Simulation summary

Conduction electrons in W₂MoS₆ [P3m1] was studied in HSE06 + spin-orbit coupling, where its Seebeck coefficient at 600 K and a carrier concentration of 1e+18 cm⁻³ equals -580 uV/K, its Seebeck coefficient at 600 K and a carrier concentration of 1e+19 cm⁻³ equals -383 uV/K, its Seebeck coefficient at 600 K and a carrier concentration of 1e+20 cm⁻³ equals -198 uV/K and its Seebeck coefficient at 600 K and a carrier concentration of 1e+21 cm⁻³ equals -99 uV/K.
Hole transport in anhydrite (calcium sulphate) was studied in r2SCAN + spin-orbit coupling, where its Seebeck coefficient at 600 K and a carrier concentration of 1e+18 cm⁻³ equals 813 uV/K, its Seebeck coefficient at 600 K and a carrier concentration of 1e+19 cm⁻³ equals 615 uV/K, its Seebeck coefficient at 600 K and a carrier concentration of 1e+20 cm⁻³ equals 418 uV/K and its Seebeck coefficient at 600 K and a carrier concentration of 1e+21 cm⁻³ equals 227 uV/K.
Conduction electrons in cesium tin fluoride [Pnma] was studied in HSE06 + spin-orbit coupling, where its Seebeck coefficient at 600 K and a carrier concentration of 1e+18 cm⁻³ equals -692 uV/K, its Seebeck coefficient at 600 K and a carrier concentration of 1e+19 cm⁻³ equals -494 uV/K, its Seebeck coefficient at 600 K and a carrier concentration of 1e+20 cm⁻³ equals -299 uV/K and its Seebeck coefficient at 600 K and a carrier concentration of 1e+21 cm⁻³ equals -123 uV/K.
Within r2SCAN + spin-orbit coupling, hole transport in Ca₄MgS₅ [Immm] is found to have a Seebeck coefficient at 600 K and a carrier concentration of 1e+18 cm⁻³ of 646 uV/K, a Seebeck coefficient at 600 K and a carrier concentration of 1e+19 cm⁻³ of 449 uV/K, a Seebeck coefficient at 600 K and a carrier concentration of 1e+20 cm⁻³ of 259 uV/K and a Seebeck coefficient at 600 K and a carrier concentration of 1e+21 cm⁻³ of 102 uV/K.
Hole transport in monoammine yttrium borohydride [Cmc2₁] was studied in HSE06 + spin-orbit coupling, where its Seebeck coefficient at 600 K and a carrier concentration of 1e+18 cm⁻³ equals 748 uV/K, its Seebeck coefficient at 600 K and a carrier concentration of 1e+19 cm⁻³ equals 550 uV/K, its Seebeck coefficient at 600 K and a carrier concentration of 1e+20 cm⁻³ equals 353 uV/K and its Seebeck coefficient at 600 K and a carrier concentration of 1e+21 cm⁻³ equals 167 uV/K.
Within r2SCAN + spin-orbit coupling, electrons in Ba2DyBiO6 [Fm-3m] is found to have a Seebeck coefficient at 600 K and a carrier concentration of 1e+18 cm⁻³ of -596 uV/K, a Seebeck coefficient at 600 K and a carrier concentration of 1e+19 cm⁻³ of -399 uV/K, a Seebeck coefficient at 600 K and a carrier concentration of 1e+20 cm⁻³ of -210 uV/K and a Seebeck coefficient at 600 K and a carrier concentration of 1e+21 cm⁻³ of -69 uV/K.
Within r2SCAN + spin-orbit coupling, hole transport in CuPtPS₂ [Cmc2₁] (remark: The undoped crystal's own electrons and holes change the coefficient by 10 μV/K or more up to 10¹⁹ per cm³ at 300 K, up to 10¹⁹ at 600 K and up to 10²⁰ at 900 K, and the second set's often at heavier doping and lower temperature too. Those values, of which some even have their sign reversed, hang on the gap, and on giving electrons and holes the same relaxation time. r2SCAN usually makes a gap too narrow. HSE06 gives these bands a gap of 0.71 eV) is found to have a Seebeck coefficient at 600 K and a carrier concentration of 1e+18 cm⁻³ of -17 uV/K, a Seebeck coefficient at 600 K and a carrier concentration of 1e+19 cm⁻³ of 51 uV/K, a Seebeck coefficient at 600 K and a carrier concentration of 1e+20 cm⁻³ of 129 uV/K and a Seebeck coefficient at 600 K and a carrier concentration of 1e+21 cm⁻³ of 62 uV/K.
Within HSE06 + spin-orbit coupling, hole transport in LiBeAs [P4/nmm] is found to have a Seebeck coefficient at 600 K and a carrier concentration of 1e+18 cm⁻³ of 608 uV/K, a Seebeck coefficient at 600 K and a carrier concentration of 1e+19 cm⁻³ of 411 uV/K, a Seebeck coefficient at 600 K and a carrier concentration of 1e+20 cm⁻³ of 222 uV/K and a Seebeck coefficient at 600 K and a carrier concentration of 1e+21 cm⁻³ of 72 uV/K.
Electrons in Ag5SbS4 [Cmc21] was studied in r2SCAN + spin-orbit coupling (remark: The undoped crystal's own electrons and holes change the coefficient by 10 μV/K or more up to 10¹⁸ per cm³ at 900 K, and the second set's often at heavier doping and lower temperature too. Those values hang on the gap, and on giving electrons and holes the same relaxation time. r2SCAN usually makes a gap too narrow. HSE06 gives these bands a gap of 1.54 eV), where its Seebeck coefficient at 600 K and a carrier concentration of 1e+18 cm⁻³ equals -448 uV/K, its Seebeck coefficient at 600 K and a carrier concentration of 1e+19 cm⁻³ equals -261 uV/K, its Seebeck coefficient at 600 K and a carrier concentration of 1e+20 cm⁻³ equals -129 uV/K and its Seebeck coefficient at 600 K and a carrier concentration of 1e+21 cm⁻³ equals -56 uV/K.
Within HSE06 + spin-orbit coupling, holes in Zn2(AsO4)(OH) [P-1] is found to have a Seebeck coefficient at 600 K and a carrier concentration of 1e+18 cm⁻³ of 786 uV/K, a Seebeck coefficient at 600 K and a carrier concentration of 1e+19 cm⁻³ of 587 uV/K, a Seebeck coefficient at 600 K and a carrier concentration of 1e+20 cm⁻³ of 389 uV/K and a Seebeck coefficient at 600 K and a carrier concentration of 1e+21 cm⁻³ of 191 uV/K.
Within r2SCAN + spin-orbit coupling, hole transport in CsAlF₄·2H₂O [C2/c] (remark: The holes are so heavy that they may hop rather than move in bands, which the calculation assumes) is found to have a Seebeck coefficient at 600 K and a carrier concentration of 1e+18 cm⁻³ of 826 uV/K, a Seebeck coefficient at 600 K and a carrier concentration of 1e+19 cm⁻³ of 628 uV/K, a Seebeck coefficient at 600 K and a carrier concentration of 1e+20 cm⁻³ of 430 uV/K and a Seebeck coefficient at 600 K and a carrier concentration of 1e+21 cm⁻³ of 232 uV/K.
Within HSE06 + spin-orbit coupling, holes in HfZr2Pd4Sb4 [I-42m] is found to have a Seebeck coefficient at 600 K and a carrier concentration of 1e+18 cm⁻³ of 654 uV/K, a Seebeck coefficient at 600 K and a carrier concentration of 1e+19 cm⁻³ of 459 uV/K, a Seebeck coefficient at 600 K and a carrier concentration of 1e+20 cm⁻³ of 273 uV/K and a Seebeck coefficient at 600 K and a carrier concentration of 1e+21 cm⁻³ of 112 uV/K.
Holes in AgSn2TeS3 [R-3m] was studied in HSE06 + spin-orbit coupling, where its Seebeck coefficient at 600 K and a carrier concentration of 1e+18 cm⁻³ equals 156 uV/K, its Seebeck coefficient at 600 K and a carrier concentration of 1e+19 cm⁻³ equals 452 uV/K, its Seebeck coefficient at 600 K and a carrier concentration of 1e+20 cm⁻³ equals 275 uV/K and its Seebeck coefficient at 600 K and a carrier concentration of 1e+21 cm⁻³ equals 90 uV/K.
Hole transport in La₂OTe₂ [Ibam] was studied in r2SCAN + spin-orbit coupling (remark: The undoped crystal's own electrons and holes change the coefficient by 10 μV/K or more up to 10¹⁸ per cm³ at 600 K and up to 10¹⁹ at 900 K, and the second set's often at heavier doping and lower temperature too. Those values, of which some even have their sign reversed, hang on the gap, and on giving electrons and holes the same relaxation time. r2SCAN usually makes a gap too narrow. HSE06 gives these bands a gap of 0.59 eV), where its Seebeck coefficient at 600 K and a carrier concentration of 1e+18 cm⁻³ equals 249 uV/K, its Seebeck coefficient at 600 K and a carrier concentration of 1e+19 cm⁻³ equals 300 uV/K, its Seebeck coefficient at 600 K and a carrier concentration of 1e+20 cm⁻³ equals 138 uV/K and its Seebeck coefficient at 600 K and a carrier concentration of 1e+21 cm⁻³ equals 56 uV/K.
Hole transport in LSO (lutetium oxyorthosilicate) was studied in HSE06 + spin-orbit coupling, where its Seebeck coefficient at 600 K and a carrier concentration of 1e+18 cm⁻³ equals 760 uV/K, its Seebeck coefficient at 600 K and a carrier concentration of 1e+19 cm⁻³ equals 562 uV/K, its Seebeck coefficient at 600 K and a carrier concentration of 1e+20 cm⁻³ equals 362 uV/K and its Seebeck coefficient at 600 K and a carrier concentration of 1e+21 cm⁻³ equals 154 uV/K.
Conduction electrons in Ag₂GeTe₂S [Cmc2₁] was studied in HSE06 + spin-orbit coupling, where its Seebeck coefficient at 600 K and a carrier concentration of 1e+18 cm⁻³ equals -367 uV/K, its Seebeck coefficient at 600 K and a carrier concentration of 1e+19 cm⁻³ equals -199 uV/K, its Seebeck coefficient at 600 K and a carrier concentration of 1e+20 cm⁻³ equals -132 uV/K and its Seebeck coefficient at 600 K and a carrier concentration of 1e+21 cm⁻³ equals -74 uV/K.
Within HSE06 + spin-orbit coupling, hole transport in BaLa₂O₄ [Cmcm] is found to have a Seebeck coefficient at 600 K and a carrier concentration of 1e+18 cm⁻³ of 789 uV/K, a Seebeck coefficient at 600 K and a carrier concentration of 1e+19 cm⁻³ of 590 uV/K, a Seebeck coefficient at 600 K and a carrier concentration of 1e+20 cm⁻³ of 392 uV/K and a Seebeck coefficient at 600 K and a carrier concentration of 1e+21 cm⁻³ of 194 uV/K.
Holes in NaSH [P21/m] was studied in HSE06 + spin-orbit coupling, where its Seebeck coefficient at 600 K and a carrier concentration of 1e+18 cm⁻³ equals 773 uV/K, its Seebeck coefficient at 600 K and a carrier concentration of 1e+19 cm⁻³ equals 575 uV/K, its Seebeck coefficient at 600 K and a carrier concentration of 1e+20 cm⁻³ equals 378 uV/K and its Seebeck coefficient at 600 K and a carrier concentration of 1e+21 cm⁻³ equals 190 uV/K.
Within r2SCAN + spin-orbit coupling, conduction electrons in Al₂CTe [I4̄2d] (remark: The undoped crystal's own electrons and holes change the coefficient by 10 μV/K or more up to 10¹⁸ per cm³ at 900 K, and the second set's often at heavier doping and lower temperature too. Those values hang on the gap, and on giving electrons and holes the same relaxation time. r2SCAN usually makes a gap too narrow. HSE06 gives these bands a gap of 1.26 eV) is found to have a Seebeck coefficient at 600 K and a carrier concentration of 1e+18 cm⁻³ of -439 uV/K, a Seebeck coefficient at 600 K and a carrier concentration of 1e+19 cm⁻³ of -246 uV/K and a Seebeck coefficient at 600 K and a carrier concentration of 1e+20 cm⁻³ of -92 uV/K.
Within r2SCAN + spin-orbit coupling, conduction electrons in AgGaAl₄S₈ [P4̄2m] is found to have a Seebeck coefficient at 600 K and a carrier concentration of 1e+18 cm⁻³ of -585 uV/K, a Seebeck coefficient at 600 K and a carrier concentration of 1e+19 cm⁻³ of -390 uV/K, a Seebeck coefficient at 600 K and a carrier concentration of 1e+20 cm⁻³ of -220 uV/K and a Seebeck coefficient at 600 K and a carrier concentration of 1e+21 cm⁻³ of -114 uV/K.
Within r2SCAN + spin-orbit coupling, hole transport in ZnBeSe₂ [Pna2₁] is found to have a Seebeck coefficient at 600 K and a carrier concentration of 1e+18 cm⁻³ of 584 uV/K, a Seebeck coefficient at 600 K and a carrier concentration of 1e+19 cm⁻³ of 388 uV/K, a Seebeck coefficient at 600 K and a carrier concentration of 1e+20 cm⁻³ of 208 uV/K and a Seebeck coefficient at 600 K and a carrier concentration of 1e+21 cm⁻³ of 76 uV/K.
Conduction electrons in BaY₂Si₃O₁₀ [P2₁/m] was studied in r2SCAN + spin-orbit coupling, where its Seebeck coefficient at 600 K and a carrier concentration of 1e+18 cm⁻³ equals -490 uV/K, its Seebeck coefficient at 600 K and a carrier concentration of 1e+19 cm⁻³ equals -294 uV/K, its Seebeck coefficient at 600 K and a carrier concentration of 1e+20 cm⁻³ equals -121 uV/K and its Seebeck coefficient at 600 K and a carrier concentration of 1e+21 cm⁻³ equals -28 uV/K.
Within HSE06 + spin-orbit coupling, hole transport in distorted-rutile niobium dioxide [I4₁/a] (remark: The holes are so heavy that they may hop rather than move in bands, which the calculation assumes) is found to have a Seebeck coefficient at 600 K and a carrier concentration of 1e+18 cm⁻³ of 835 uV/K, a Seebeck coefficient at 600 K and a carrier concentration of 1e+19 cm⁻³ of 636 uV/K, a Seebeck coefficient at 600 K and a carrier concentration of 1e+20 cm⁻³ of 439 uV/K and a Seebeck coefficient at 600 K and a carrier concentration of 1e+21 cm⁻³ of 248 uV/K.
Hole transport in Bi₃W₂SbO₁₂ [P1] was studied in r2SCAN + spin-orbit coupling, where its Seebeck coefficient at 600 K and a carrier concentration of 1e+18 cm⁻³ equals 722 uV/K, its Seebeck coefficient at 600 K and a carrier concentration of 1e+19 cm⁻³ equals 523 uV/K, its Seebeck coefficient at 600 K and a carrier concentration of 1e+20 cm⁻³ equals 325 uV/K and its Seebeck coefficient at 600 K and a carrier concentration of 1e+21 cm⁻³ equals 125 uV/K.